First-principles data

optB88-vdW//rev-vdW-DF2 predicts that the (101) surface of Pt2Si in I4/mmm (outer planes as cut: Pt/Pt/Si/Pt at depths of 0.0/1.7/2.5/3.3 Å, axes: 4.0 × 4.0 × 6.0 Å) (remark: not checked against measurements) has a work function of 4.77 eV. In experiments on Pt2Si (I4/mmm), the work function is 5.6 eV (approximate mid-value of reported values).
r2SCAN+rVV10 gives a surface O atom (bonded to 3 Ru, and to Mo of the adsorbate; 0.1 Å above the adsorbate-free surface's top heavy atom) beside intact adsorbed Mo(NMe2)4 on Ru(0001)-(2×2) with 0.25 ML of O in hcp sites (coverage 0.99 per nm²) (remark: partly dissociated, with a bond stretched by over 18%) a shortest bond length O-Ru of 2.04 Å, a longest bond length O-Ru of 2.09 Å and a bond length O-Mo (to the adsorbate) of 2.15 Å.
ωB97X-D3(BJ) gives gaseous PtMe(cod)⁻ (singlet, rearranged, anion of: (1,5-cyclooctadiene)(methyl)platinum) a Hirshfeld charge on the Pt atom of -0.03 e.
a collision-limit estimate on CCSD(T)//PBE0-D3(BJ) predicts that the gas-phase reaction Hf(nBu)(NMe2)3 → Hf(NMe2)3 + nBu (remark: not checked against measurements) has a log10 of an upper bound on the high-pressure rate constant in s⁻¹ (200 °C) of -14.6, a log10 of an upper bound on the high-pressure rate constant in s⁻¹ (300 °C) of -8.5 and a log10 of an upper bound on the high-pressure rate constant in s⁻¹ (400 °C) of -4.2.
rev-vdW-DF2 predicts that the I-transfer step from adsorbed Al(CH$_3$)$_3$I to the Cu(111) surface, Al(CH$_3$)$_3$I* → Al(CH$_3$)$_3$* + I* (remark: this method puts whole depositions too far uphill; an adsorbate has partly split) has a reaction energy (each species adsorbed separately) of -0.28 eV.
DFT-PBEsol predicts that a cluster of 4 W atoms on adsorbate-free Si(100) in the p(2×2) buckled-dimer reconstruction (lowest form found, unreacted with the surface) (remark: the same calculation in r2SCAN+rVV10 missed its lab check; may include a change of the surface itself; an atom lies within the surface; a much lower form may have been missed; rests on an intact structure that is metastable against reacting with the surface; the flat form isn't level) has a binding energy per atom against isolated adatoms (positive if bound) of 0.81 eV and an energy to detach one atom as an isolated adatom of 1.61 eV.
DFT-HSE06 gives Ti on Si's site next to a vacancy of C in 4H-SiC in P63mc (4H polytype, charge +1, spin 1/2, on the hexagonal site of C and the quasi-cubic site of Si, about Cs symmetry, nucleus: Ti with 3 C at 2.00 to 2.13 Å, part of the defect and with the most spin) (remark: not checked against measurements) a quadrupole coupling eQVzz/h of ⁴⁷Ti of 15.1 MHz and a field-gradient asymmetry η of 0.64.
DFT-r2SCAN gives an In atom (bonded to 5 O; 3.88 Å from the defect) at an O vacancy (charge +2; the missing O was bonded to 2 Ga and 1 Zn; nearest metals Zn at 1.8 Å, Ga at 2.2 Å, Ga at 2.3 Å, Zn at 2.9 Å and Zn at 3.4 Å) in InGaZnO$_4$ in the amorphous phase (remark: not checked against measurements; a learned potential made the glass; without the cell's charged background, about 0.2 eV higher per unit of positive charge; with the core hole its sign may differ) an initial-state In 1s binding-energy shift (relative to its element's mean in the defect-free film) of 0.11 eV and an initial-state In 1s binding-energy shift (relative to the same atom without the defect) of -0.19 eV.